* β-Ga2O3, Ta_Ga, octahedrally coordinated Ga site, q = +2: r2SCAN tantalum–oxygen distance for the 2 closest oxygen neighbors 1.93 angstrom, force constant k of the Ta–O stretch (2 nearest O atoms) 15.3 eV/Å², interatomic distance r(Ta–O) to the 3rd closest O atom 1.96 angstrom, Ta–O bond-stretching force constant k (3rd closest O atom) 11.3 eV/Å², Ta–O distance (4th nearest O atom) 2.03 angstrom, k_stretch(Ta–O) for the 4th nearest O 7.6 eV/Å²
* ZnInGaO4 (R3m), Ta on Zn's site, ordered model, charge +3: HSE06 (remark: its small supercell probably lowers the symmetry) tantalum–oxygen distance for the 3 closest oxygen neighbors 1.87 angstrom, force constant k of the Ta–O stretch (3 nearest O atoms) 24.2 eV/Å², Ta–O distance (4th nearest O atom) 1.89 angstrom, k_stretch(Ta–O) for the 4th nearest O 20.1 eV/Å², Ta–O distance (5th nearest O atom) 2.30 angstrom, k_stretch(Ta–O) for the 5th nearest O -0.3 eV/Å²
* bixbyite In2O3 (Ia-3, cubic), Ta_In, indium site of C2 point symmetry, defect with charge +2 e: HSE06 tantalum–oxygen distance for the 2 closest oxygen neighbors 1.95 angstrom, force constant k of the Ta–O stretch (2 nearest O atoms) 10.9 eV/Å², Ta–O distance (3rd to 4th nearest O atoms) 1.97 angstrom, radial force constant per pair for the 3rd to 4th shortest Ta–O distances 10.2 eV/Å², d(Ta–O) for the 5th–6th nearest O atoms 2.12 angstrom, radial spring constant between tantalum and the 5th to 6th closest oxygen atoms 2.8 eV/Å²
* monoclinic HfO2, Ta_Hf, net charge +1 e: PBEsol Ta–O distance (5th nearest O atom) 2.08 angstrom, k_stretch(Ta–O) for the 5th nearest O 4.7 eV/Å², Ta–O distance (6th nearest O atom) 2.16 angstrom, k_stretch(Ta–O) for the 6th nearest O 2.0 eV/Å², Ta–O distance (7th nearest O atom) 2.18 angstrom, k_stretch(Ta–O) for the 7th nearest O -0.7 eV/Å²